First-principles data

monoclinic TaSn2InO8 (C2/c); DFT-r2SCAN; Eb (hydrogenic donor) 17.28 meV; effective Bohr radius of a hydrogenic donor 23.0 Å; static dielectric constant for point-charge screening 18.1
monoclinic TiIn4Ge3O14 (P21); DFT-r2SCAN; Eb (hydrogenic donor) 6.77 meV; effective Bohr radius of a hydrogenic donor 37.2 Å; static dielectric constant for point-charge screening 28.9